Crystal, Space group, Functional, Result
Ag3Pt6Rh, "P3m1, #156", r²SCAN, energy of formation 0.01 eV/atom
Sn2AgAuPd, "P3m1, #156", PET-OMat-S (machine-learned potential), bulk modulus 80 GPa